First-principles data

Nb5N6(0001)/Ti3AlC2(0001) stack by r2SCAN+rVV10 → ideal work of separation (W_sep) 2.22 J m⁻², shortest film–substrate distance 3.10 angstrom, work function of Nb5N6 minus that of Ti3AlC2 -1.36 eV
CaBe2As2 (No. 164) by DFT (r2SCAN) → formation energy per atom -0.76 eV atom⁻¹
MgCu2(110)/AlF3(10-14) stack, coincidence cell 2 by r2SCAN+rVV10 (remark: this method failed a lab check: work of separation) → ideal work of separation (W_sep) 0.765 J m⁻²
P42/mnm MoO2(100) on C2/c Ta2O5(100), fit 2 by r2SCAN+rVV10 → shortest film–substrate distance 2.04 angstrom, interfacial dipole 0.226 eV
Gd2BiO2(101)/AlGaN2(100) [wurtzite (11-20)] by r2SCAN+rVV10 with HSE06 band edges (remark: this method failed a lab check: a barrier's change between two metals on one substrate; 4f levels left out) → n-type Schottky barrier height 1.21 eV, p-type Schottky barrier height 3.18 eV
Fm-3m Cu(100) on I4/mcm Mo2B(001), fit 3 by r2SCAN+rVV10 → ideal work of separation (W_sep) 3.92 J m⁻², shortest film–substrate distance 2.54 angstrom, work function of Cu minus that of Mo2B -0.445 eV
MgWO4(010)/trigonal SiO2(10-11) stack, coincidence cell 2 by r2SCAN+rVV10 with HSE06 band edges → VBO (MgWO4 − SiO2) -0.0790 eV, CBO (MgWO4 − SiO2) -3.13 eV
Mg3Ir on an amorphous HfO2 substrate by DFT (r2SCAN) (remark: a learned potential made the glass) → vacuum work function of the electrode cleaved from the insulator 3.34 eV
F-43m GaP(110) on R-3m RbHoS2(11-20), fit 2 by r2SCAN+rVV10 → ideal work of separation (W_sep) 0.641 J m⁻², shortest film–substrate distance 2.36 angstrom, interfacial dipole 1.41 eV
CaHg3(20-21) surface (No. 194) by DFT (r2SCAN) → vacuum work function 3.57 eV
ZnCdSe (Zn content 50%)/Hg0.125Zn0.5625Cd0.1875Mg0.125Se interface on InP(001) by HSE06+SOC → CBO (Hg0.125Zn0.5625Cd0.1875Mg0.125Se − Zn0.5Cd0.5Se) -0.0116 eV, VBO (Zn0.5Cd0.5Se − Hg0.125Zn0.5625Cd0.1875Mg0.125Se) -0.0385 eV, theoretical band gap of Zn0.5Cd0.5Se 1.75 eV, theoretical band gap of Hg0.125Zn0.5625Cd0.1875Mg0.125Se 1.70 eV
Cu2SiSe3(010)/MoO3(100) stack by r2SCAN+rVV10 → ideal work of separation (W_sep) 0.647 J m⁻², shortest film–substrate distance 1.67 angstrom, interfacial dipole -1.53 eV
V(110)/Ba2OTe(001) stack, coincidence cell 2 by r2SCAN+rVV10 → shortest film–substrate distance 2.79 angstrom, interfacial dipole 3.03 eV
Ca2Nb2O7 (No. 227) by HSE06 with spin-orbit coupling → theoretical band gap Eg 2.92 eV [lab value: Ca2Nb2O7 (phase not stated): band gap 4.3 eV (powder)]
MgCl2 on WSeTe by r2SCAN+rVV10 with HSE06 band edges (remark: this method failed a lab check: barrier for holes) → VBO (WSeTe − MgCl2) 4.61 eV
Co2MnAl(111)/Ta3AlC2(0001) stack by r2SCAN+rVV10 → ideal work of separation (W_sep) 4.70 J m⁻², shortest film–substrate distance 2.33 angstrom, work function of Co2MnAl minus that of Ta3AlC2 0.0730 eV